formula  symmetry  theory  frequency of the highest phonon mode [THz]  angle-averaged slow transverse acoustic (STA) wave speed [km s⁻¹]  speed of sound of the fast TA branch averaged over all directions [km s⁻¹]  longitudinal speed of sound v$_{L}$ averaged over all directions [km s⁻¹]
zinc-blende GaSb  F-43m  HSE06 (partly with r²SCAN force constants)  7.18  2.40  2.68  4.34